In$_2$ZrF$_6$ (010) in C2/m, no. 12, film 3.9 angstroms in thickness / HSE06 / electron affinity χ 2.72 eV
ZrSbSe (100) in Immm, no. 71, film 7.5 angstroms in thickness / HSE06 (remark: doubtful: it includes the strain energy of another functional's geometry) / surface energy γ 1.14 J/m2
Hf$_3$ZrNi$_4$Ga$_2$BiSb in C2, no. 5 / r²SCAN / m$_h$* (harmonic average over directions) 0.544 m₀ / energy of mixing ΔE$_{mix}$ (reference states: Hf$_3$ZrNi$_4$Ga$_2$Sb$_2$ and Hf$_3$ZrNi$_4$Ga$_2$Bi$_2$, both in space group C2) 2.002 meV atom⁻¹
Sc$_3$RhNi$_2$ (101) in P4/mmm, no. 123, film 9.0 angstroms in thickness / PBEsol / surface energy γ 2.01 J/m2
YFeSi in P4/nmm, (100) surface, 6.0 Å film / BEEF-vdW / workfunction 3.46 eV
Sr$_2$Sc$_2$Bi$_2$S (100) in I4/mmm, no. 139, film 4.9 angstroms in thickness / HSE06 (remark: doubtful: it includes the strain energy of another functional's geometry) / surface energy γ 0.57 J/m2
Mg$_6$RhAg$_2$ in P-3m1, no. 164, neutral Ag on the Mg site (Ag$_{Mg}$) (next to 4 Ag, 7 Mg and 3 Rh), vs. pure elements, 36 atoms/cell / PBEsol / energy of formation 0.66 eV
SrSnS$_2$ (110) in Pmn2$_1$, no. 31, film 11.7 angstroms in thickness / HSE12 (remark: doubtful: it includes the strain energy of another functional's geometry) / surface energy γ 0.62 J/m2
cubic perovskite BaMoO3 in Pm-3m, Se substituting for Mo, 25% Se / PBEsol+SOC (remark: doubtful: the average over energy may be far from the value at the Fermi level itself, and can even change the other way) / DOS near E$_F$ (about ±0.4 eV) 0.346 states/eV per atom
Re$_3$Fe$_3$AlGa in Fmmm, no. 69 / PET-OMat-S (machine-learned potential) / G$_{Hill}$ 68.16 GPa / E$_{VRH}$ 183.0 GPa / highest zone-center phonon frequency of the computed cell 384.1 cm^-1 / Poisson's ratio (Voigt–Reuss–Hill average) 0.342 / polycrystalline longitudinal sound velocity 4.743 km/s / v$_t$ (polycrystal) 2.322 km/s
Ta2Ti in P63/mmc / r²SCAN / DOS near E$_F$ (about ±0.4 eV) 1.110 states/eV per atom
SrCaMgAsSb in Cmc21, (100) surface, 9.0 Å film / TPSS / electron affinity χ 2.85 eV
Zr$_7$C$_2$N$_5$ in P-1, no. 2, O dopant on a N site (O$_{N}$) (site 1 of 3), on 1 of 10 sublattice sites / SOGGA (remark: doubtful: it includes the strain energy of another functional's geometry) / substitution energy E$_{sub}$ -1.57 eV
Fe$_5$Pt$_2$Ni in Pbam, no. 55, neutral vacant Fe site (Va$_{Fe}$) (site 3 of 3), vs. pure elements, 32 atoms/cell / PBEsol / energy of formation 1.78 eV
Co$_2$NiAgAl$_4$ in Cmmm, no. 65 / LDA / DOS near E$_F$ (about ±0.4 eV) 0.484 states/eV per atom
In$_5$N$_4$P in R3m, no. 160 / LDA / DOS near E$_F$ (about ±0.2 eV) 0.059 states/eV per atom
rocksalt AgF (001), film 9.8 angstroms in thickness / r²SCAN / electron affinity χ 6.03 eV
Cu$_2$In$_2$Sb in C2/m, no. 12 / PBEsol / ΔE$_f$ 0.09 eV per atom
Cu5GaAl2 in I4/mmm, (100) surface, 10.5 Å film / PBEsol / DOS near E$_F$ (about ±0.2 eV) 0.291 states/eV per atom
Ca$_4$Mg (110) in I4/m, no. 87, film 13.6 angstroms in thickness / r²SCAN+rVV10 / workfunction 2.93 eV
Ga$_2$Al$_3$PAs$_4$ in R3m, no. 160, neutral vacant As site (Va$_{As}$) (site 4 of 4), vs. pure elements, 70 atoms/cell / PET-OMat-S (machine-learned potential) / energy of formation 3.39 eV
Y$_3$AlO in Pm-3m, no. 221, Ta dopant on an Y site (Ta$_{Y}$), on 1 of 24 sublattice sites / PBEsol (remark: doubtful) / substitution energy E$_{sub}$ 2.27 eV
LuFeNO (110) in P4/mmm, no. 123, film 9.2 angstroms in thickness / r²SCAN / workfunction 2.68 eV
TaMoS4 in Pmma / HSEsol / theoretical band-gap energy 0.00 eV
WAl$_{12}$ in Im-3, no. 204, Pb dopant on a W site (Pb$_{W}$), on 1 of 4 sublattice sites / r²SCAN / a 7.600 Å / average distance from the dopant site to its 12 nearest neighbors 2.965 Å / lattice volume change on a per-atom basis 2.444 %
Co$_2$AgAl$_4$ (11-20) in R-3m, no. 166, film 7.0 angstroms in thickness / r²SCAN (remark: doubtful) / workfunction 4.22 eV
AlPtPd$_2$ in C2/m, no. 12 / PBEsol / Debye temperature from elastic constants 334.5 K
Ca$_3$Ir$_4$Ge$_4$ in I-43m, no. 217, neutral vacant Ca site (Va$_{Ca}$), periodic cell with 33 atoms / r²SCAN+SOC / DOS near E$_F$ (about ±0.4 eV) 0.427 states/eV per atom
Co$_3$IrAlGa$_3$ in Pmmm, no. 47 / r²SCAN / theoretical density 10.36 g cm⁻³ / average distance from each atom to its closest neighbor 2.459 Å / a 2.930 Å / lattice parameter b 4.077 Å / c-axis length 8.125 Å / mean nearest-neighbour (NN) distance of aluminum for a coordination number of 8 2.493 Å
RhPdCu$_6$ in P4/mmm, no. 123, neutral Rh on the Cu site (Rh$_{Cu}$) (next to 8 Cu, 2 Pd and 2 Rh), periodic cell with 32 atoms / HSE06 / DOS near E$_F$ (about ±0.4 eV) 0.407 states/eV per atom
TlCu2InCl6 in R-3, Cd substituting for In, 1 in 4 / HSE06 (remark: doubtful: the run may have ended in a false, metastable or unconverged electronic or spin state) / theoretical width of the largest electronic gap close to E$_F$ 2.599 eV / theoretical energy gap between occupied and unoccupied states 0.000 eV / maximum site-projected spin moment 0.123 Bohr magnetons
Hf$_6$CN in P-31c, no. 163, Zr dopant on a Hf site (Zr$_{Hf}$), on 1 of 24 sublattice sites / r²SCAN / substitution energy E$_{sub}$ 0.03 eV